Simulation summary

transition-state theory on RPBE gives Rh adatom on Rh(1 ML)/Cu(111), pseudomorphic (remark: not checked against measurements; the program warned about an electronic state; the added element's arrangement is assumed; the prefactor is assumed, and may be tenfold off) a hop frequency per pathway in the easiest direction at 25 °C of 3.4e+10 s⁻¹ and a hop frequency per pathway in the easiest direction at 100 °C of 1.2e+11 s⁻¹.

transition-state theory on RPBE with PBEsol's prefactor gives Ni adatom on Ni(1 ML)/Ru(0001), pseudomorphic (remark: not checked against measurements; it's partly embedded in the top layer; the added element's arrangement is assumed) a hop frequency per pathway in the easiest direction at 25 °C of 1e+11 s⁻¹ and a hop frequency per pathway in the easiest direction at 100 °C of 2.3e+11 s⁻¹.

transition-state theory on PBEsol with r2SCAN+rVV10's prefactor gives a single Mo adatom on Mo(110) with 25% of the surface-layer atoms replaced by Al (remark: not checked against measurements; the added element's arrangement is assumed) a hop frequency per pathway in the easiest direction at 25 °C of 1.6e-11 s⁻¹, a hop frequency per pathway in the easiest direction at 100 °C of 7.7e-07 s⁻¹, a hop frequency per pathway in the easiest direction at 250 °C of 0.17 s⁻¹ and a hop frequency per pathway in the easiest direction at 400 °C of 150 s⁻¹.

transition-state theory on PBEsol with r2SCAN+rVV10's prefactor predicts that a single Mo adatom on W(110) with Ni in a quarter of its top layer (remark: not checked against measurements; the added element's arrangement is assumed) has a hop frequency per pathway in the easiest direction at 25 °C of 1.1e-09 s⁻¹, a hop frequency per pathway in the easiest direction at 100 °C of 2.4e-05 s⁻¹, a hop frequency per pathway in the easiest direction at 250 °C of 1.9 s⁻¹ and a hop frequency per pathway in the easiest direction at 400 °C of 1000 s⁻¹.

transition-state theory on r2SCAN+rVV10 with RPBE's prefactor predicts that In/Co(0001) (single adatom) (remark: this method missed its lab check on barriers; only a scale, as the barrier is under 3 kT) has a hop frequency per pathway in the easiest direction at 25 °C of 6.2e+10 s⁻¹, a hop frequency per pathway in the easiest direction at 100 °C of 9.9e+10 s⁻¹, a hop frequency per pathway in the easiest direction at 250 °C of 1.7e+11 s⁻¹ and a hop frequency per pathway in the easiest direction at 400 °C of 2.3e+11 s⁻¹.